Computed values

shorted metal-ferroelectric-metal structure of Pca2_1 Hf0.5Zr0.5O2(001) with Mo(110) as top and bottom electrodes, 8 cation planes thick, ordered alloy, bcc Mo strained to fit the film, abrupt single-domain model, polarization counted from cubic fluorite, polarized from bottom to top, with one O vacancy between cation planes 4 and 5 from the bottom, on a site that is threefold in the bulk, one per 79 Å², neutral cell by RPBE on r2SCAN+rVV10 geometries (remark: not checked against measurements) → vacancy formation energy (relative to O2 at 0 K, uncorrected) 5.82 eV
FE Hf0.5Zr0.5O2(111) (Pca2_1) between (111)-oriented rhodium plates with no voltage across them, 6 cation planes thick, ordered alloy, fcc Rh strained to fit the film, abrupt single-domain model, polarization counted from cubic fluorite, polarized from bottom to top, with one O vacancy just under cation plane 2 from the bottom (by its place in the cubic fluorite), on a site that is fourfold in the bulk, one per 45 Å², neutral cell by LDA on r2SCAN+rVV10 geometries (remark: not checked against measurements; the defect is spread over several sites) → vacancy formation energy (relative to O2 at 0 K, uncorrected) 4.84 eV
ferroelectric o-phase (Pca21) Hf0.5Zr0.5O2 (001) layer between two grounded Ti-terminated TiN (111) contacts, 8 cation planes thick, ordered alloy, rock-salt TiN strained to fit the film, abrupt single-domain model, polarization counted from cubic fluorite, polarized from bottom to top, with one O vacancy between cation planes 1 and 2 from the bottom, on a site that is threefold in the bulk, one per 79 Å², neutral cell by RPBE on r2SCAN+rVV10 geometries (remark: not checked against measurements; the film became distorted at an interface) → vacancy formation energy (relative to O2 at 0 K, uncorrected) 5.23 eV